First-principles data

Cs2Fe4Se3S (Amm2, No. 38)
functional: DFT (r2SCAN)
mean density of states in a window of roughly ±0.2 eV centred on E_F: 0.393 states/eV per atom
shear modulus (VRH average): 41.47 GPa
polycrystalline Young's modulus (Hill): 101.1 GPa
Poisson's ratio (Voigt–Reuss–Hill average): 0.219
longitudinal acoustic velocity (polycrystalline average): 4.365 km/s
S-wave velocity of the polycrystalline material: 2.620 km/s

Ni2PdS4 (Cmmm, No. 65), at 6 GPa
functional: DFT (r2SCAN)
mean density of states in a window of roughly ±0.2 eV centred on E_F: 0.498 states/eV per atom

α-As, -1% uniaxial strain along [11-20]
functional: DFT (LDA)
mean density of states in a window of roughly ±0.2 eV centred on E_F: 0.058 states/eV per atom
strain energy: 0.787 meV/atom
tension-positive uniaxial stress: -1.133 GPa

NiTeSe4 (P-1, No. 2)
functional: DFT-PBEsol
mean density of states in a window of roughly ±0.2 eV centred on E_F: 0.546 states/eV per atom

Ru2RhNiAl4 (Pmm2), -3% uniaxial strain along [100]
functional: hybrid DFT (HSE06)
mean density of states in a window of roughly ±0.2 eV centred on E_F: 0.154 states/eV per atom
strain energy: 12.03 meV/atom
tension-positive uniaxial stress: -10.04 GPa

MnRuNiAl (F-43m, No. 216), +2.25% uniaxial strain along [001], other dimensions held
functional: DFT-PBEsol
mean density of states in a window of roughly ±0.2 eV centred on E_F: 0.669 states/eV per atom
Fermi velocity averaged over the Fermi surface: 1.552 10⁵ m/s
spin polarization ratio near the Fermi energy: 73.42 %
maximum local spin moment: 3.147 μ_B
strain energy: 5.358 meV/atom
tension-positive uniaxial stress: 5.976 GPa

TiPtZnIn (F-43m), on the lattice of TiNiZnIn
functional: BEEF-vdW
remark: doubtful: the average over energy may be far from the value at the Fermi level itself, and can even change the other way
mean density of states in a window of roughly ±0.2 eV centred on E_F: 0.572 states/eV per atom

Ga4N2AsSb (P3m1, No. 156)
functional: TASK
mean density of states in a window of roughly ±0.2 eV centred on E_F: 0.177 states/eV per atom

2H-TaS2, -1.5% biaxial strain in the (0001) plane
functional: rVV10
mean density of states in a window of roughly ±0.2 eV centred on E_F: 0.789 states/eV per atom
strain energy: 7.058 meV/atom
half-trace of the in-plane stress tensor (compression negative): -3.953 GPa

SrCuGa3 (I4mm)
functional: DFT (r2SCAN)
mean density of states in a window of roughly ±0.2 eV centred on E_F: 0.326 states/eV per atom
free-carrier plasma energy averaged over all directions: 6.238 eV
free-carrier plasma energy in the ab plane: 6.541 eV
Drude plasma frequency for light polarized along c: 5.583 eV
product of resistivity and electron mean free path, averaged over directions: 12.09 10⁻¹⁶ Ω m²
ρ_0λ within the basal plane: 10.82 10⁻¹⁶ Ω m²

Sc3Co2Ga (P4/mmm, No. 123)
functional: hybrid DFT (HSE06)
mean density of states in a window of roughly ±0.2 eV centred on E_F: 0.337 states/eV per atom
maximum local spin moment: 1.650 μ_B

NbWMoSi6 (Fmm2, No. 42)
functional: DFT (LDA)
mean density of states in a window of roughly ±0.2 eV centred on E_F: 0.289 states/eV per atom

CoPdNi4 (P3m1), +2.4% uniaxial strain along [11-20], other dimensions held
functional: DFT-PBEsol
mean density of states in a window of roughly ±0.2 eV centred on E_F: 1.448 states/eV per atom
spin polarization ratio near the Fermi energy: -74.99 %
maximum local spin moment: 1.778 μ_B
strain energy: 7.397 meV/atom
tension-positive uniaxial stress: 8.213 GPa

WTiGe2 (P-6m2, No. 187)
functional: vdW-DF3-opt2
mean density of states in a window of roughly ±0.2 eV centred on E_F: 0.538 states/eV per atom
Fermi velocity averaged over the Fermi surface: 4.142 10⁵ m/s

Ta3S2 (I4/mmm, No. 139)
functional: rev-vdW-DF2
mean density of states in a window of roughly ±0.2 eV centred on E_F: 0.461 states/eV per atom

Ti2Cu2InGa (P-6m2, No. 187), on the lattice of Ti2Pd2InGa
functional: DFT-PBEsol
mean density of states in a window of roughly ±0.2 eV centred on E_F: 0.853 states/eV per atom
free-carrier plasma energy averaged over all directions: 3.895 eV
free-carrier plasma energy in the ab plane: 2.339 eV
Drude plasma frequency for light polarized along c: 5.880 eV
product of resistivity and electron mean free path, averaged over directions: 11.58 10⁻¹⁶ Ω m²
ρ_0λ within the basal plane: 29.05 10⁻¹⁶ Ω m²